DFT results

Task: estimate the LAK on r²SCAN geometries result for an O atom (bonded to 2 In and 1 Zn; 3.85 Å from the defect) at interstitial H (charge -1; as H on metal; nearest metals In at 1.8 Å, Ga at 2.7 Å, Zn at 2.8 Å, Ga at 3.1 Å and In at 3.3 Å) in low-density amorphous InGaZnO4 (4.75 g/cm³) (remark: such values missed their lab check; a learned potential made the glass; usually not the lowest form at this charge).
Answer: C_Q (e²qQ/h) of ¹⁷O 4.93 MHz

Task: estimate the DD-PBE0 on HSE06 geometries result for C on Si's site in alpha-quartz SiO2 [P3221] (charge +1, spin 1/2, about C1 symmetry, nucleus: Si with 4 O at 1.60 to 1.66 Å, 1.66 Å from the atom with the most spin).
Answer: site spin magnetisation (Voronoi-cell integration) -0.002 electrons

Task: estimate the a collision-limit estimate on PBE0-D3(BJ) result for the gas-phase reaction Hf(OMe)3(OSiMe3) → Hf(OMe)3 + OSiMe3 (remark: not checked against measurements).
Answer: log10 of an upper bound on the high-pressure rate constant in s⁻¹ at 200 °C -39.1, log10 of an upper bound on the high-pressure rate constant in s⁻¹ at 300 °C -28.5 and log10 of an upper bound on the high-pressure rate constant in s⁻¹ at 400 °C -21.0

Q: What does RPBE//r²SCAN+rVV10 give for the etch step *HfF4 + *O + HF(g) + HF(g) → *HfF4-F + *O-H + HF(g) (HF splitting its H-F bond over HfF4 and O, with a second HF as the proton's relay) on amorphous HfO2 (6.7 F nm⁻²) (starting geometry around one Hf atom: Hf-O bonds of 1.96, 2.03, 2.03 Å, Hf-F bonds of 2.16, 2.18, 2.25, 2.43 Å, in a cell of 1.19 nm²) (remark: not checked against measurements; a barrierless path may exist; a higher saddle may lie on the way; one patch of a glass that a learned potential made; one site of one small amorphous model; the saddle covers only a later part of the step; the saddle may be that of another motion; the surface is metastable, as it has a lower form)?
A: The ΔE‡ relative to the initial state is 0.31 eV and the transition state energy with respect to the separated reactants is -0.84 eV.

Task: estimate the optB86b-vdW result for antiparallel bilayer ZrSe2 sliding from AbC AcB to AbC BaC stacking (-2% equibiaxial strain, bottom-up stacking notation, uppercase anions) (remark: not checked against measurements; rough, as the gap is nearly or fully closed; sensitive to the choice of valence shells).
Answer: line energy of a shear domain wall in the Frenkel-Kontorova model 0.625 eV/nm, tensile domain-wall energy per unit length in the FK model 1.005 eV/nm and tensile domain-wall width w from the Frenkel-Kontorova (FK) model 7.12 nm

Q: What does r²SCAN give for Al [Fm-3m, No. 225] (tensile loading in the [110] direction, uniaxial stress state)?
A: The true stress σ at a tensile strain of 15% is 6.23 GPa and the true stress σ at a tensile strain of 17.5% is 5.88 GPa.

Q: What does ωB97M-V//ωB97X-D3(BJ) give for the gas-phase ion-pair formation e⁻ + AuMe(PH3) → Au(PH3)⁺ + CH3⁻ + e⁻ (remark: not checked against measurements)?
A: The thermodynamic energy threshold E_thr at 0 K is 9.60 eV.

Q: What does RPBE ΔSCF on r²SCAN+rVV10 geometries give for a surface Ir atom (bonded to H and 9 Ir; 1.2 Å below the adsorbate-free surface's top heavy atom; one of 2 alike) beside intact adsorbed SiMe2(NMe2)2 on Ir(111)-(2×2) with 0.25 ML of O in fcc sites (adsorption density 0.98 nm⁻²) (remark: its lab check passed, but had no case like this)?
A: The Ir 4f7/2 binding energy (referenced to the Fermi level, calibrated to one measured line) is 60.27 eV and the Ir 4f7/2 core-level shift with respect to the substrate line is -0.53 eV.

Q: What does HSE06//r²SCAN+rVV10 give for the removal of one surface atom as SiF4(g) on (10-10) face of beta-Si3N4, initially unpassivated, after 3.0 N per square nanometer are each substituted with 3 F (surface unit cell of 1.32 nm²) (remark: not checked against measurements; a rebuilt layer, which a real surface needn't reach; an upper bound)?
A: The removal energy of the most easily removed site found, with surface species providing any ligands is 5.74 eV.

Task: estimate the rev-vdW-DF2 result for NH* + * → H* + N* on Al-terminated RuAl(100), with * a surface site.
Answer: N-H bond length in the transition state (breaking bond) 1.46 Å, transition-state imaginary-mode wavenumber with immobile slab atoms, sign dropped 1070 cm⁻¹, Q_ads^TS (Bader, net) -1.75 e and ZPE correction to E_a,fwd -0.15 eV

Task: estimate the ωB97M-V//ωB97X-D3(BJ) result for dissociative electron attachment to gas-phase MoCl5(OH) forming OH⁻ and MoCl5 (remark: not checked against measurements).
Answer: thermodynamic energy threshold E_thr at 0 K -0.01 eV

Task: estimate the PBEsol ΔSCF on r²SCAN+rVV10 geometries result for a surface Ti atom (bonded to 8 Si, and to N of the adsorbate; 0.1 Å below the adsorbate-free surface's top heavy atom) beside reacted N2O (split into N2 (on Ti) and O (on Si and Ti)) on clean C54-TiSi2(001) (adsorption density 0.64 nm⁻²) (remark: its lab check passed, but had no case like this; the thin slab distorts; the surface is metastable, as it has a lower form; its calibration, in a metal, may not carry over; other products may be lower).
Answer: Ti 2p3/2 binding energy (referenced to the Fermi level, calibrated to one measured line) 453.61 eV

Task: estimate the r²SCAN+rVV10 result for Si(OEt)4 adsorbed on fluorinated α-Al2O3(0001), with 15.3 bridging F per nm² (coverage 0.73 per nm², intact).
Answer: E_def(surface) 0.01 eV, adsorbate contribution to the deformation energy 0.02 eV, interaction energy of the deformed adsorbate and surface -0.71 eV and adsorption energy contribution from nonlocal vdW correlation -0.52 eV

Q: What does ωB97M-V/SMD//B3LYP-D4 give for the intermediate in the aqueous cleavage of the Sn-O bond of Sn(OH)3-OSn(OH)3 (a cluster model of SnO2) by HF with H3O⁺ (3 further explicit waters, etchant at 1 mol/L, its parts already together, a path on which the metal first binds the new group; at this point: with the bond whole and a new group other than water on the metal)?
A: The Wiberg bond index of the Sn–O bond to the leaving group is 0.44, the net atomic charge of the tin centre from intrinsic atomic orbitals is 2.03 e, the IAO charge on the leaving O is -0.84 e and the WBI of the newly formed Sn–F bond is 0.49.

Task: estimate the rev-vdW-DF2 result for the reaction SiH2N(C(CH3)(NCH(CH3)2))(CH(CH3)2)* → iPr-amd* + SiH2* on Ni/Si-terminated NiSi(010) (axes b < a < c) (iPr-amd: N,N'-diisopropylacetamidinate) (remark: not checked against measurements).
Answer: surface reaction energy ΔE, each adsorbate in its own cell -0.57 eV

Q: What does rev-vdW-DF2 give for TaBr* + * → Ta* + Br* on Al-terminated Al3Ta(110), with * a surface site?
A: The Ta-Br bond length in the transition state (breaking bond) is 4.62 Å, the transition-state imaginary-mode wavenumber with immobile slab atoms, sign dropped is 12 cm⁻¹, the Q_ads^TS (Bader, net) is -1.18 e and the ZPE correction to E_a,fwd is -0.01 eV.

Task: estimate the r²SCAN+rVV10 with HSE06 band edges result for interstitial Si in h-BN [P63/mmc] (in the growth that favours it most, with chemical potentials relative to the elements of 0 eV for Si) (remark: a lower state may be missing; an unsure finite-size correction; not checked against measurements).
Answer: defect formation energy at the valence band maximum (q = +4) 2.39 eV, defect formation energy at the valence band maximum (q = +3) 2.26 eV, defect formation energy at the valence band maximum (q = +2) 1.62 eV, defect formation energy at the valence band maximum (q = -3) 20.78 eV and defect formation energy at the valence band maximum (q = -4) 27.00 eV

Q: What does B3LYP-D4/C-PCM give for the fourth transition state in the aqueous cleavage of the Si-N bond of Si(NH2)2F-NHSiH3 (a cluster model of silicon nitride) by water (6 further explicit waters, in pure water, associative path; at this point: H transfer)?
A: The distance between the central Si and the leaving N is 1.882 Å and the magnitude of the imaginary vibrational frequency is 985 cm⁻¹.

Task: estimate the r²SCAN result for Br bound to the Al vacancy in NiAl [Pm-3m, No. 221] (Br coordinated by 8 Ni and 6 Al, vacancy formation energy included, Br from HBr releasing H2, removed Al referenced to elemental Al) (remark: not checked against measurements).
Answer: solution energy without ZPE correction 5.12 eV and solution energy E_sol including zero-point energy 5.11 eV

Q: What does rev-vdW-DF2 on r²SCAN+rVV10 geometries give for one Mo atom on suspended single-layer 1H-MoS2 with one O substituting for S on the upper side (remark: the same calculation in r2SCAN+rVV10 missed its lab check)?
A: The −ΔE_ads at the most stable site, relative to the free atom is 3.28 eV, the energy at the top of the pass-through barrier, relative to the atom far from the sheet is 0.07 eV, the energy relative to an adatom on the pristine sheet at its deepest site is -1.57 eV and the energy difference between the penetration transition state and an adatom on the pristine sheet, positive if the transition state is higher is 1.77 eV.

Q: What does PBE0-D3(BJ)//ωB97X-D3(BJ) give for cleavage of the SnF–Br bond in gas-phase SnFBr (remark: not checked against measurements)?
A: The bond dissociation energy D_0 is 3.50 eV.

Q: What does rev-vdW-DF2 give for N2H4* → 2 NH2* on Cl-precovered Rh(111) (4.0 Cl/nm²) (1.01 nm² surface supercell) (remark: this method missed its lab check on clean surfaces' barriers)?
A: The activation energy from the adsorbed reactant is 0.48 eV, the E_TS − E(separately adsorbed products) is 1.51 eV and the change in transition-state energy from the clean surface, with both energies relative to the gas is 0.02 eV.

Q: What does r²SCAN give for a Ga atom (neighbours O at 1.82, 1.83 and 1.88 Å; H at 1.54 Å; nearest metal Ga at 2.95 Å; 1.54 Å from the defect) at an O vacancy holding one H (charge -1; as H on metal; the missing O was bonded to 1 In and 2 Ga; nearest metals Ga at 1.8 Å, Ga at 1.8 Å, In at 2.1 Å, Ga at 3.6 Å and Ga at 3.6 Å) in amorphous In-Ga-Zn oxide (In:Ga:Zn = 2:3:1) (remark: not checked against measurements; a learned potential made the glass; it may ionize in a larger cell; metals trap two of the electrons, and in HSE06 such forms are almost never as stable as charge +1; without the cell's charged background, about 0.2 eV higher per unit of positive charge; with the core hole its sign may differ)?
A: The initial-state Ga 1s core-level shift (CLS) from the mean Ga binding energy in the defect-free film is -0.24 eV and the change in the atom's initial-state Ga 1s binding energy on introducing the defect is -0.15 eV.

Task: estimate the r²SCAN+rVV10 result for a surface Ga atom (bonded to 3 N; 0.3 Å below the surface's top heavy atom; one of 6 alike) of bare, unpassivated (10-10) GaN.
Answer: shortest Ga–N bond length 1.81 Å and largest bond length d(Ga–N) 1.90 Å

Task: estimate the LAK with a full core hole on r²SCAN geometries result for an O atom (of a hydroxyl; neighbours Zn at 2.08 Å (which has 5 O), Zn at 2.15 Å (5 O), In at 2.32 Å (6 O); H at 0.966 Å; 0.97 Å from the defect) at interstitial H (charge +1; as a hydroxyl; nearest metals Zn at 2.5 Å, Zn at 2.5 Å, Zn at 2.5 Å, In at 2.6 Å and Zn at 3.1 Å) in amorphous In-Ga-Zn-O (In:Ga:Zn = 1:3:6) (broadening width 1 eV, energies corrected to reproduce the experimental peak in ZnO) (remark: such values missed their lab check; a learned potential made the glass).
Answer: leading-edge position of the O K-edge XAS at σ_abs = 0.25 Mb 533.18 eV, spectral centroid E_c of the oxygen K-edge absorption in the range 528 to 548 eV 539.46 eV, O K-edge XANES peak energy (peak 1 of 3) 534.8 eV, O K-edge absorption peak energy (2nd of 3 peaks) 539.8 eV and O K-edge photoabsorption peak location (no. 3 of 3) 544.5 eV

Task: estimate the r²SCAN+rVV10 with PBEsol's Born charges and ε∞ result for the RP-type layered perovskite Sr5Ti4O13 ((001) film at 0% biaxial strain, space group Ccce, the ideal Ruddlesden-Popper cell's axes a ≤ b, single domain at 0 K and fixed strain) (remark: this method missed its lab check; functionals disagree on whether it's polar).
Answer: average static permittivity ⟨ε_s⟩ 397, through-thickness static relative permittivity 48.4, a-axis static dielectric constant 570, static relative permittivity along the b axis 570 and static dielectric constant along c 48.4

Task: estimate the r²SCAN result for O-site vacancy in 1:5 Ga:Zn amorphous oxide (cation atomic ratio) (150-atom supercell, sample 7) (remark: a learned potential made the glass; not checked against measurements).
Answer: E_mean over all locally relaxed O sites − E_min (lowest found), charge state +2 1.61 eV and site-to-site standard deviation of the energy across all O sites, charge state +2, local relaxation only 0.71 eV

Task: estimate the TASK on r²SCAN geometries result for Si3Ge (P-4m2) with P on 2.08% of the Si sites (7.5×10²⁰ cm⁻³) (ordered alloy, periodic array of neutral dopants, site beside 4 Si, at the undoped r2SCAN lattice, site symmetry -42m, no spin-orbit coupling) (remark: the same calculation in HSE06 missed its lab check; another form is close in energy, and other methods may prefer it; the sampled k-points may miss some valleys).
Answer: optical effective mass for the same electron doping modelled by a uniform neutralising background instead of dopants 0.432 m₀ and unscreened ħω_p (undoped host, same electron count, jellium background) 1.55 eV

Task: estimate the r²SCAN-D4//ωB97X-D3(BJ) result for e + VO2Br → Br + VO2+ + 2e (dissociative ionization, gas phase) (remark: not checked against measurements).
Answer: thermodynamic energy threshold E_thr at 0 K 12.42 eV

Task: estimate the r²SCAN+rVV10 result for MoOCl4 adsorbed on bare WC(0001), ending in W (0.88 nm² surface unit cell).
Answer: shortest distance from the molecule's Cl to the surface's W 2.51 Å, largest relative Mo–Cl bond length change (elongation) in the adsorbed molecule 12 % and Bader charge of the adsorbate -1.62 e

Task: estimate the LAK on r²SCAN geometries result for a Ga atom (bonded to 4 O; 3.48 Å from the defect) at an O vacancy holding one H (charge +1; as H on metal; the missing O was bonded to 2 In and 2 Ga; nearest metals In at 2.2 Å, Ga at 2.4 Å, Ga at 2.4 Å, In at 2.8 Å and Ga at 3.4 Å) in amorphous oxide of In and Ga in the atomic ratio 1:1 (remark: such values missed their lab check; a learned potential made the glass).
Answer: ⁷¹Ga quadrupole coupling constant (C_Q) -14.5 MHz

Task: estimate the transition-state theory on optB88-vdW//r²SCAN+rVV10 (no better than guessing on published processes) result for the initial uptake of (cyclopentadienyl)tris(dimethylamido)hafnium after the inhibitor aniline (100 Pa; a full layer wherever it stays) on bare W(110) surface relative to amorphous SiO2 with 4.1 OH nm⁻² (p_precursor = 10 Pa) (remark: r2SCAN+rVV10 missed its lab check on sticking probabilities; first steps on ideal surfaces, not a film's selectivity; one patch of a glass that a learned potential made; the slab has a lower form; this approach missed its lab check on selectivity; uptake on W(110) is rough).
Answer: decadic logarithm of the uptake rate ratio r(W(110))/r(SiO2) at 150 °C -4.7, decadic logarithm of the uptake rate ratio r(W(110))/r(SiO2) at 250 °C -5.9 and decadic logarithm of the uptake rate ratio r(W(110))/r(SiO2) at 350 °C -6.7